When a film of chalcopyrite MgGeP₂(110) on chalcopyrite MgGeAs₂(110) is calculated with HSE06 (remark: not checked against measurements), the valence band offset E_v(MgGeP₂) − E_v(MgGeAs₂) is -0.51 eV and the conduction band offset E_c(MgGeP₂) − E_c(MgGeAs₂) is 0.05 eV. When largely disordered Tl on top of HfO₂, with 7 O/nm² at the interface is calculated with r²SCAN (remark: a learned potential made the glass), the work function of the metal surface exposed by separating the interface is 4.619 eV.